DFT results

crystal	space group	case	method	remark	result
chalcopyrite GaAgSe₂	I4̄2d	-	PBEsol	doubtful: the gap is so narrow that the bands may be inverted	hole conductivity effective mass (directional harmonic mean) 0.085 m₀
BiGaO2S	P4mm	-	LDA	-	hole conductivity effective mass (directional harmonic mean) 0.645 m₀; G_VRH 46.21 GPa; Young's modulus (Voigt–Reuss–Hill average) 121.7 GPa; c11 190.3 GPa; c12 126.7 GPa
Cu2MnZrS4	Fmm2	-	mBEEF	doubtful	hole conductivity effective mass (directional harmonic mean) 1.754 m₀
Bi₂UO₆	P3̄m1	+1% biaxial strain parallel to (0001)	mTASK	-	hole conductivity effective mass (directional harmonic mean) 1.468 m₀
Hf₂LaKO₆	P4/mmm	-	LDA	doubtful	hole conductivity effective mass (directional harmonic mean) 1.558 m₀
C₁₀H₄N₂S₂	P1̄	-	rVV10	-	hole conductivity effective mass (directional harmonic mean) 1.743 m₀
C₄H₇BrINS₂	Cc	-	HSE06	doubtful	hole conductivity effective mass (directional harmonic mean) 6.601 m₀
Ca₂Cs₄Cl₄IBr₃	Amm2	+0.5% [010] uniaxial strain	LDA	doubtful	hole conductivity effective mass (directional harmonic mean) 1.681 m₀
LiS	P6₃/mmc	+1.5% biaxial strain parallel to (0001)	MS-PBEl	-	hole conductivity effective mass (directional harmonic mean) 1.011 m₀; strain energy per atom 1.986 meV per atom; average in-plane normal stress (+ tensile, − compressive) 1.447 GPa
AgPO3	R-3	-	LDA	doubtful	hole conductivity effective mass (directional harmonic mean) 1.515 m₀
SnHgRb₂Se₄	I4̄2m	-	PBEsol	-	hole conductivity effective mass (directional harmonic mean) 0.626 m₀; G_VRH 10.77 GPa; Young's modulus (Voigt–Reuss–Hill average) 27.52 GPa; c11 36.25 GPa; c12 11.21 GPa
AgBaPS₄	I4̄	-	MGGAC	-	hole conductivity effective mass (directional harmonic mean) 2.666 m₀; 50th-percentile optical transition energy 7.317 eV
scheelite-type MoCaO₄	-	sheared by +4.5% between the [110] and [001] axes	WC	doubtful	hole conductivity effective mass (directional harmonic mean) 2.063 m₀
TlAgGeF₆	F4̄3m	-	LDA	doubtful	hole conductivity effective mass (directional harmonic mean) 2.333 m₀
C₁₀H₈I₂N₂Pt	C2/c	-	LDA	-	hole conductivity effective mass (directional harmonic mean) 3.562 m₀
C4H8N10S8	P-1	-	r2SCAN+D3(BJ)	doubtful	hole conductivity effective mass (directional harmonic mean) 2.370 m₀
La₂MgGeO₆	R3̄	-3% biaxial strain parallel to (0001)	WC	doubtful	hole conductivity effective mass (directional harmonic mean) 1.649 m₀
Li₂TeI₆	R3̄	-	optB88-vdW	-	hole conductivity effective mass (directional harmonic mean) 1.377 m₀; G_VRH 8.44 GPa; Young's modulus (Voigt–Reuss–Hill average) 21.29 GPa; c11 34.01 GPa; c12 9.51 GPa
C₉H₅N	P1̄	+1.5% biaxial strain parallel to (001)	r2SCAN+D3(BJ)	-	hole conductivity effective mass (directional harmonic mean) 2.761 m₀; strain energy per atom 0.256 meV per atom; average in-plane normal stress (+ tensile, − compressive) 0.237 GPa
C₁₀H₂F₄O₂Te	P1̄	-	HSEsol	doubtful	hole conductivity effective mass (directional harmonic mean) 5.781 m₀
CaSbAsO₆	P312	-	SCAN	-	hole conductivity effective mass (directional harmonic mean) 3.628 m₀
In2Se5	Cc	-	LDA	-	hole conductivity effective mass (directional harmonic mean) 1.348 m₀
TiLa₂N₂S₂	I4/mmm	-	r²SCAN	-	hole conductivity effective mass (directional harmonic mean) 0.322 m₀
Ba₅Sb₂OTe	P4/mmm	using the Ba₅Sb₂OSe cell parameters	MVS	-	hole conductivity effective mass (directional harmonic mean) 0.317 m₀
Pb₃CaGe₂O₈	C2	+1% [010] uniaxial strain	r2SCAN+SOC	doubtful	hole conductivity effective mass (directional harmonic mean) 1.750 m₀
C2H8ClNOGe	P-1	at 4.5 GPa	rVV10	-	hole conductivity effective mass (directional harmonic mean) 1.981 m₀
Sc₂Sr₂O₅	P4/mmm	-1% [100] uniaxial strain	PBEsol	doubtful	hole conductivity effective mass (directional harmonic mean) 1.133 m₀
oxammite (C₂H₁₀N₂O₅)	-	-	r2SCAN+D3(BJ)	doubtful	hole conductivity effective mass (directional harmonic mean) 4.614 m₀
C4Si	R3m	-2.4% uniaxial strain along [0001]	r²SCAN	-	hole conductivity effective mass (directional harmonic mean) 0.516 m₀; strain energy per atom 12.28 meV per atom; uniaxial stress σ (positive in tension) -21.75 GPa
AlBN₂	R3m	-	TASK	doubtful	hole conductivity effective mass (directional harmonic mean) 0.620 m₀
Si₂₀H₄₆N₂O₂Zn₂	P1̄	-	r2SCAN+D3(BJ)	doubtful	hole conductivity effective mass (directional harmonic mean) 1.592 m₀
β-TaNO	-	under 5 GPa pressure	r2SCAN+SOC	doubtful	hole conductivity effective mass (directional harmonic mean) 1.227 m₀